When atomic O coadsorbed with acetylacetonate on Ir(111) (acac preadsorbed at 1.9 per nm²) (1.61 nm² cell, acac: acetylacetonate) is calculated with optB88-vdW//rev-vdW-DF2 (remark: the same calculation in rev-vdW-DF2 missed its lab check on clean surfaces; the clean surface's cell may differ in width), the change in adsorption energy relative to the clean surface (positive = weaker binding) is -0.02 eV.

When the OH adsorbate on molybdenum (110) with ethylbenzene preadsorbed at an areal density of 1.7 nm⁻² (1.75 nm² cell, PhEt: ethylbenzene) is calculated with RPBE//rev-vdW-DF2 (remark: the same calculation in rev-vdW-DF2 missed its lab check on clean surfaces; the search may have missed a lower arrangement of the layer; the clean surface's cell may differ in width), the change in adsorption energy relative to the clean surface (positive = weaker binding) is 0.30 eV.

When RuO₄ adsorbed on Ru(0001) already carrying 7.9 NH adsorbates per square nanometre (A = 1.02 nm²) is calculated with rev-vdW-DF2 (remark: this method missed its lab check on clean surfaces; the layer rearranges into a higher form than its reference, and a lower one may exist; an adsorbed state may be short-lived; it may split as it lands; a ligand has nearly left the adsorbed molecule), the change in adsorption energy relative to the clean surface (positive = weaker binding) is 1.19 eV.

When Rh(C2H4)2Cp adsorbed on Rh(211) precovered with 15.7 H per nm² (A = 1.78 nm²) is calculated with RPBE//rev-vdW-DF2 (remark: the same calculation in rev-vdW-DF2 missed its lab check on clean surfaces; it binds differently on the clean surface), the change in adsorption energy relative to the clean surface (positive = weaker binding) is 1.08 eV.

When Al(CH₃)₂Cl on Al-terminated theta-phase CuAl₂(001) with a preadsorbed chlorine density of 8.2 × 10¹⁴ atoms/cm² (A = 1.46 nm²) is calculated with r2SCAN+rVV10//rev-vdW-DF2 (remark: the same calculation in rev-vdW-DF2 missed its lab check on clean surfaces; the surface itself rearranges; it binds differently on the clean surface), the change in adsorption energy relative to the clean surface (positive = weaker binding) is 1.02 eV.

When Co(CH3CH(CH3)NCHCNCH(CH3)CH3) adsorbed on Co/Si-terminated CoSi(100) precovered with 12.8 Si per nm² (A = 1.56 nm²) is calculated with r2SCAN+rVV10//rev-vdW-DF2 (remark: the same calculation in rev-vdW-DF2 missed its lab check on clean surfaces; the energy of spin polarization is rev-vdW-DF2's; the slab's lower magnetic state isn't used), the change in adsorption energy relative to the clean surface (positive = weaker binding) is 0.15 eV.

When Ni(iPr-amd)2 adsorbed on Al/Ni-terminated NiAl(110) precovered with 8.5 H per nm² (1.64 nm² cell, iPr-amd: N,N'-diisopropylacetamidinate) is calculated with optB88-vdW//rev-vdW-DF2 (remark: the same calculation in rev-vdW-DF2 missed its lab check on clean surfaces; it binds differently on the clean surface), the change in adsorption energy relative to the clean surface (positive = weaker binding) is 0.90 eV.

We ran rev-vdW-DF2 on MoOCl₄ on Si-terminated tetragonal MoSi₂(112) in the presence of preadsorbed oxygen (12.1 × 10¹⁴ atoms/cm²) (A = 1.24 nm²) (remark: this method missed its lab check on clean surfaces; the surface itself rearranges; an adsorbed state may be short-lived; it may split as it lands; the layer has a lower arrangement that the search missed; may include a further rebuilding of the surface; it binds differently on the clean surface) and found that its change in adsorption energy relative to the clean surface (positive = weaker binding) is 1.07 eV.

When adsorbed SiH₂Cl on the Ni/Si-terminated (111) surface of NiSi at a cyclopentadienyl precoverage of 1.9 nm⁻² (A = 1.54 nm²) is calculated with RPBE//rev-vdW-DF2 (remark: the same calculation in rev-vdW-DF2 missed its lab check on clean surfaces; the clean surface's cell may differ in width), the change in adsorption energy relative to the clean surface (positive = weaker binding) is -0.08 eV.